Simulation summary

With PET-OMAD-S (machine-learned potential), we obtain for Cs4H2ClBr (P2/m) (at 6 GPa) an atomic volume of 27.3 Å³/atom.
Calculations on TaB2F8 (No. 12) with HSE06+D3(BJ) yield a calculated E_gap of 0.00 eV.
With WC, we obtain for CaSnAs2O8 (No. 12) (cell parameters taken from CaSnP2O8) a calculated E_gap of 2.79 eV.
Calculations on Mg2Pd2Al (Immm) (+1.5% uniaxial strain along [001], other dimensions held) with DFT (LDA) yield a density of states within about 0.2 eV of the Fermi energy of 0.367 states/eV per atom, an energy relative to the unstrained structure of 1.299 meV per atom and an applied uniaxial stress (σ > 0 for tension) of 1.691 GPa.
With DFT-PBEsol, we obtain for CsRbSe (No. 129) (remark: without LO-TO splitting) a highest Γ-point phonon frequency of 115 cm-1.
Calculations on Ti3Sn (Pm-3m) (+1.6% biaxial strain in the (001) plane) with hybrid DFT (HSE06) yield an atomic volume of 18.0 Å³/atom.
Calculations on SrCuNiZn2 (No. 63) with DFT-PBEsol yield an enthalpy of formation of -0.11 eV/atom.
Calculations on Zn2TeSe (No. 8) (biaxially strained by +2.4% in the (001) plane) with MACE-MPA-0 (machine-learned potential) yield an atomic volume of 31.9 Å³/atom.
As measured, unstrained BaTiO3 (perovskite, P4mm) has a band gap of 3.3 eV (approximate). With r2SCANh, we obtain for rhombohedral barium titanate (biaxially strained by +1.6% in the (0001) plane) a calculated E_gap of 3.81 eV.
Calculations on MgSb4O8 (No. 2) with r2SCAN+D3(BJ)-ATM yield a calculated E_gap of 1.98 eV.
With DFT-PBEsol, we obtain for Sr4Zn (No. 221) (cell parameters taken from Sr4Ag) a bulk resistivity at room temperature of 96.0 μΩ·cm.
Calculations on Cs2AgAuTiS4 (C222) (at 1 GPa) with HISS+SOC yield an atomic volume of 27.0 Å³/atom.
Calculations on Sr2ZrTiO6 (C2/m) (-1.6% biaxial strain in the (001) plane) with rigid-ion Morse (force field) yield an energy relative to the unstrained structure of 6.752 meV per atom and a direction-averaged in-plane stress σip (positive for tension) of -5.206 GPa.
Calculations on Ti5Ir3 (No. 123) with DFT-PBEsol yield a bulk resistivity at room temperature of 49.4 μΩ·cm.
With DFT (r2SCAN), we obtain for Hg2Zn2Se3Te (No. 115) (remark: without LO-TO splitting) a highest Γ-point phonon frequency of 203 cm-1.
With PET-OMat-S (machine-learned potential), we obtain for LiSbSe2 (No. 166) a B0 of 39 GPa.